compound & system & functional & remark & result \\
\hline
vacuum-separated HfO₂ (101) slab containing 4 cation planes and constructed from the non-centrosymmetric orthorhombic structure (space group Pca2_1) & polar axis: c, supercell: 1×2, negative-to-positive face transfer: 1 O²⁻ per 73 Å² & r2SCAN on r2SCAN+rVV10 geometries & not checked against measurements; the bare film is only metastable; it may have no barrier to the lower form; only metastable & ΔE per added surface charge pair vs. the bare slab (ΔE < 0 is favorable) -0.731 eV \\
a free-standing (010) film of 6 cation layers cut from antipolar orthorhombic (Pbca) ZrO2 & indexed on a 10.1 × 5.3 × 5.1 Å cell, with 2 H2O taken up on each face per 51 Å² cell & PBEsol on r2SCAN+rVV10 geometries & the same calculation in r2SCAN+rVV10 missed its lab check; the bare film is only metastable & E_ads per H₂O on the clean slab (negative if exothermic) -1.935 eV \\
vacuum-separated Hf₀.₅Zr₀.₅O₂ (011) slab containing 8 cation planes and constructed from the non-centrosymmetric orthorhombic structure (space group Pca2_1) & polar c axis, alternating Hf/Zr planes, 1 × (O → NH) per 37 Å² surface cell on each side & PBEsol on r2SCAN+rVV10 geometries & not checked against measurements; includes the effect of the field from its faces' net charge; the bare film is only metastable; it may have no barrier to the lower form; only metastable & E_sub per O replaced by NH (referenced to the clean slab, NH₃ consumed, H₂O formed, negative if favored) 0.969 eV \\
(0001)-cut slab of B4 (wurtzite, P63mc) AlN with 6 cationic layers and vacuum on both sides & 2×2 cell, with 1 × (F⁻ added on the positive face and H⁺ added on the negative face) per 33 Å² cell, faces named by its polarization as cut & PBEsol on r2SCAN+rVV10 geometries & not checked against measurements; the film left that phase as it relaxed, and what it became depends on the search; the bare film is only metastable & ΔE_rxn per pair of charges added to the faces (clean-slab reference, HF consumed, exothermic if negative) -8.114 eV \\
(110) slab in vacuum with 10 cation layers cleaved from bulk rock-salt GaN (space group Fm-3m) & 2×2 supercell, 3 H₂O adsorbed on each surface per 50 Å² cell & r2SCAN on r2SCAN+rVV10 geometries & the same calculation in r2SCAN+rVV10 missed its lab check; the film's outer layers changed phase; the bare film is only metastable & E_ads per H₂O on the clean slab (negative if exothermic) -3.687 eV \\
a free-standing (001) film of 6 cation layers cut from θ (C2/m) Al2O3 & indexed on a 11.8 × 2.9 × 5.6 Å cell, 2×1 cell, with 1 × (3 O replaced by 2 N) on each face per 34 Å² cell & r2SCAN on r2SCAN+rVV10 geometries & not checked against measurements & total energy change from the clean film per replacement of 3 O by 2 N, with NH₃ uptake and H₂O release (exothermic if negative) 5.540 eV \\